Calculations on BaLaPd2Sb2 (P-3m1, No. 164) with DFT (PBEsol) yield a C33 of 83.04 GPa, a C44 of 28.80 GPa, a νH of 0.339, an aggregate compressional wave velocity VP of 3.711 km/s, a transverse elastic wave velocity in the polycrystal of 1.831 km/s and a θD from elastic constants of 204.3 K.

With DFT (PBEsol), we obtain for Y2NiZnO6 (R-3, No. 148) a C33 of 234.6 GPa, a C44 of 37.34 GPa, a νH of 0.360, an aggregate compressional wave velocity VP of 6.043 km/s, a transverse elastic wave velocity in the polycrystal of 2.830 km/s and a θD from elastic constants of 431.9 K.

With DFT (PBEsol), we obtain for Pd6Sn2Si (P-62m) a C33 of 180.3 GPa, a C44 of 72.24 GPa, a νH of 0.360, an aggregate compressional wave velocity VP of 4.732 km/s, a transverse elastic wave velocity in the polycrystal of 2.216 km/s and a θD from elastic constants of 296.2 K.

Calculations on CaZnCdTeO6 (R3, No. 146) with DFT (PBEsol) yield a C33 of 172.9 GPa, a C44 of 55.91 GPa, a frequency of the highest optical mode at Γ in the computed cell of 700.5 1/cm, a ΔH_mix relative to CaZn2TeO6 (R3) and CaCd2TeO6 (R3) of 30.54 meV atom⁻¹, a νH of 0.321 and an aggregate compressional wave velocity VP of 5.940 km/s.

With DFT (PBEsol), we obtain for Mg2Pb2SnS5 (R3m, No. 160) a C33 of 107.8 GPa, a C44 of 45.62 GPa, a νH of 0.282, an aggregate compressional wave velocity VP of 4.469 km/s, a transverse elastic wave velocity in the polycrystal of 2.462 km/s and a θD from elastic constants of 291.4 K.

Calculations on Zr6GaSb2 (P-62m, No. 189) with DFT (PBEsol) yield a C33 of 164.9 GPa, a C44 of 73.07 GPa, a frequency of the highest optical mode at Γ in the computed cell of 270.4 1/cm, a νH of 0.280, an aggregate compressional wave velocity VP of 5.259 km/s and a transverse elastic wave velocity in the polycrystal of 2.905 km/s.

With DFT (PBEsol), we obtain for Ta3V3Rh2 (R32, No. 155) a C33 of 351.9 GPa, a C44 of 133.4 GPa, a νH of 0.298, an aggregate compressional wave velocity VP of 5.535 km/s, a transverse elastic wave velocity in the polycrystal of 2.967 km/s and a θD from elastic constants of 400.4 K.

Calculations on Ag4Sn (I4/m, No. 87) with HSE06 hybrid DFT yield a C33 of 101.2 GPa, a C44 of 37.25 GPa, a νH of 0.371, an aggregate compressional wave velocity VP of 3.413 km/s, a transverse elastic wave velocity in the polycrystal of 1.544 km/s and a θD from elastic constants of 195.1 K.

Calculations on MnPt2O6 (P-31m, No. 162) with r2SCAN+rVV10 yield a C33 of 51.69 GPa, a C44 of 20.96 GPa, a highest spin moment of any atom of 2.961 μB and a νH of 0.237.

Calculations on TaNb6Co6 (R-3m, No. 166) with DFT (PBEsol) yield a C33 of 394.0 GPa, a C44 of 85.63 GPa, a νH of 0.299, an aggregate compressional wave velocity VP of 6.127 km/s, a transverse elastic wave velocity in the polycrystal of 3.279 km/s and a θD from elastic constants of 454.0 K.

Calculations on W2STe3 (P-3m1, No. 164) with rVV10 yield a C33 of 52.38 GPa, a C44 of 14.17 GPa and a νH of 0.226.

Calculations on Ag5Cu3 (I4mm, No. 107) with DFT (PBEsol) yield a C33 of 147.4 GPa, a C44 of 62.00 GPa, a νH of 0.371, an aggregate compressional wave velocity VP of 4.207 km/s, a transverse elastic wave velocity in the polycrystal of 1.903 km/s and a θD from elastic constants of 260.7 K.

Calculations on Mg6Ga5N (R-3c, No. 167) with DFT (PBEsol) yield a C33 of 83.08 GPa, a C44 of 31.38 GPa and a νH of 0.344.

Calculations on Ta5Nb2 (I4/mmm, No. 139) with DFT (PBEsol) yield a C33 of 283.1 GPa, a C44 of 48.39 GPa, a νH of 0.373, an aggregate compressional wave velocity VP of 4.331 km/s, a transverse elastic wave velocity in the polycrystal of 1.949 km/s and a θD from elastic constants of 251.6 K.

Calculations on Ti3Ru2Cu (P4/mmm) with DFT (PBEsol) yield a C33 of 258.8 GPa, a C44 of 85.08 GPa, a νH of 0.311, an aggregate compressional wave velocity VP of 6.199 km/s, a transverse elastic wave velocity in the polycrystal of 3.244 km/s and a θD from elastic constants of 447.4 K.

Calculations on SrAu2Zn2 (I4/mmm, No. 139) with HSE06 hybrid DFT yield a C33 of 92.65 GPa, a C44 of 21.41 GPa and a νH of 0.385.

With DFT (PBEsol), we obtain for Ti5In4Ga (P4/mmm) a C33 of 166.4 GPa, a C44 of 91.14 GPa, a νH of 0.263, an aggregate compressional wave velocity VP of 5.245 km/s, a transverse elastic wave velocity in the polycrystal of 2.975 km/s and a θD from elastic constants of 377.6 K.

Calculations on LaNiGe (P63/mmc, No. 194) with DFT (PBEsol) yield a C33 of 116.1 GPa, a C44 of 32.00 GPa, a νH of 0.363, an aggregate compressional wave velocity VP of 4.273 km/s, a transverse elastic wave velocity in the polycrystal of 1.979 km/s and a θD from elastic constants of 242.4 K.

Calculations on HfZn3Ga3 (R-3m, No. 166) with HSEsol yield a C33 of 166.2 GPa, a C44 of 40.22 GPa, a νH of 0.249, an aggregate compressional wave velocity VP of 4.530 km/s, a transverse elastic wave velocity in the polycrystal of 2.617 km/s and a θD from elastic constants of 332.7 K.

Calculations on Hf2PdNiSi2 (R3m, No. 160) with HSE06 hybrid DFT yield a C33 of 286.1 GPa, a C44 of 76.67 GPa, a νH of 0.287, an aggregate compressional wave velocity VP of 5.335 km/s, a transverse elastic wave velocity in the polycrystal of 2.917 km/s and a θD from elastic constants of 375.7 K.

With r2SCAN meta-GGA, we obtain for TiNbMn4 (P-3m1) (remark: doubtful: the cells may be in different spin or electronic states, so their differences needn't come from the stated change) a C33 of 375.1 GPa and a C44 of 51.62 GPa.

With DFT (PBEsol), we obtain for BaRuRhP2 (I-4m2, No. 119) a C33 of 119.7 GPa, a C44 of 34.97 GPa, a νH of 0.264, an aggregate compressional wave velocity VP of 5.031 km/s, a transverse elastic wave velocity in the polycrystal of 2.849 km/s and a θD from elastic constants of 351.6 K.

Calculations on Mg2La3In (P4/mmm, No. 123) with DFT (PBEsol) yield a C33 of 49.19 GPa, a C44 of 36.87 GPa and a νH of 0.283.

With DFT (PBEsol), we obtain for VIr8 (I4/mmm) a C33 of 597.2 GPa, a C44 of 278.5 GPa, a νH of 0.242, an aggregate compressional wave velocity VP of 5.668 km/s, a transverse elastic wave velocity in the polycrystal of 3.306 km/s and a θD from elastic constants of 454.3 K.